Crystal, System, Method, Remark, Result
Al2O3 with an amorphous structure, "reaction Al-O + CH3OH → Al-OCH3 + H-O of one molecule with one Al-O bond, one typical site with d(Al–O) = 1.91 Å, CN(attacked Al) = 5 O, CN(leaving O) = 4 Al, ∠Al–O–Al = 91°, 92° and 156° to this bond", rev-vdW-DF2 on r²SCAN+rVV10 geometries, not checked against measurements; a learned potential made the glass; other bonds change too; the search is unsure in glasses with a metal; includes a lasting rearrangement of the glass, pre-reactive complex energy relative to the separated reactants (free molecule and empty glass) 3.07 eV
clean Mo(110), "tetrakis(dimethylamido)molybdenum adsorbed on a full inhibitor layer of acetic acid (bound by AcOH → C2H3O* + O* + ½ H2; 3.9 per nm²), A = 1.54 nm², P = 10 Pa", transition-state theory on rev-vdW-DF2//r²SCAN+rVV10, "not checked against measurements; the adsorbed precursor is ionized, so this holds only at about one per cell; with estimated vibrations", "common logarithm of the fraction of sites occupied by the intact molecule at equilibrium at 250 °C, disregarding reactions -5.2"
clean Ru(0001), "bis(ethylcyclopentadienyl)ruthenium adsorbed on a full inhibitor layer of (dimethylamino)trimethylsilane (bound by SiMe3(NMe2) → SiC5H14N* + ½ H2; 1.9 per nm²), less one molecule per cell,, 1.57 nm² periodic slab model", optB88-vdW//r²SCAN+rVV10, not checked against measurements, ΔE_ads for the molecularly adsorbed state (negative = stable) -0.83 eV
baddeleyite-type hafnia, "Ir incorporated on the Hf sublattice, total spin moment of 1 μB in the -4 charge state and 0 μB in the -5 charge state, with a metastable structure in the -4 charge state", DD-r²SCAN, it has rearranged away from the named sites; one charge is never the lowest (negative U); an unsure charge correction; such values missed their lab check, "reorganization energy in charge state -4, from the optimized geometry of charge state -5 1.16 eV; Huang–Rhys S of the final charge state -4 after a vertical transition at the geometry of charge state -5 40; accepting-mode phonon energy ħΩ for charge state -4, along the -4/-5 configuration coordinate 24 meV; reorganization energy in charge state -5, from the optimized geometry of charge state -4 1.12 eV; Huang–Rhys S of the final charge state -5 after a vertical transition at the geometry of charge state -4 39; accepting-mode phonon energy ħΩ for charge state -5, along the -4/-5 configuration coordinate 24 meV"
amorphous InGaZnO4, "O atom (neighbours Zn at 1.93 Å (which has 4 O), In at 2.13 Å (5 O), In at 2.13 Å (5 O), Zn at 2.40 Å (6 O); 2.49 Å from the defect) at an O vacancy holding two H (charge +1; as two H on metals; the missing O was bonded to 1 Ga and 3 Zn; nearest metals Zn at 1.8 Å, Zn at 1.9 Å, Zn at 2.6 Å, Ga at 3.1 Å and In at 3.4 Å)", HSE06 on r²SCAN geometries, a learned potential made the glass; the structure isn't a minimum in HSE06; this form is never the stable one in HSE06, oxygen-17 isotropic hyperfine coupling (HFC) -15.9 MHz; smallest-magnitude principal value of the ¹⁷O hyperfine tensor 2.6 MHz; ¹⁷O HFC tensor principal value of intermediate magnitude 2.9 MHz; principal ¹⁷O hyperfine coupling constant of largest magnitude -53.3 MHz
"SiO2 (amorphous, 4.1 surface OH per nm²)", "Si atom (in a molecule with no bond to the surface; bonded to N and 3 C) of intact adsorbed SiMe3(NMe2), 0.69 nm⁻² coverage", PBEsol ΔSCF on r²SCAN+rVV10 geometries, "its lab check passed, but had no case like this; one small patch, and a learned potential made the glass; the surface is metastable, as it has a lower form", silicon 2p3/2 ionisation energy referred to the adsorbate-free surface's vacuum level after calibration against a single measured line 105.94 eV; ΔEB(Si 2p3/2) relative to the substrate line -2.64 eV
"amorphous mixed oxide of indium, gallium and zinc in the atomic proportions 1:3:2", "Ga atom (bonded to 4 O; 2.70 Å from the defect) at interstitial H (charge -1; as H on metal; nearest metals In at 1.8 Å, Ga at 2.7 Å, Ga at 2.7 Å, Zn at 2.8 Å and Zn at 2.9 Å)", LAK on r²SCAN geometries, such values missed their lab check; a learned potential made the glass; usually not the lowest form at this charge, ⁷¹Ga quadrupolar coupling constant C_Q -12.5 MHz
pair of neutral Mo and Lu atoms in vacuum, "lowest state identified, spin-unrestricted SCF", scalar-relativistic Hartree-Fock, unlike r2SCAN's, net unpaired electron count at an internuclear distance of 1.6 Å 3; net unpaired electron count at an internuclear distance of 2.2 Å 5
amorphous ZrSiO4, "reaction Si-O + H2O → Si-OH + H-O of one molecule with one Si-O bond, at one 1.58 Å bond picked as typical, with the attacked Si bonded to 4 O, and the leaving O to 1 Si and 1 Zr at an angle of 140° to the bond", r²SCAN+rVV10, a learned potential made the glass; other bonds change too, zero-point energy correction to the pre-reaction complex energy (relative to the free gas and the empty glass) 0.13 eV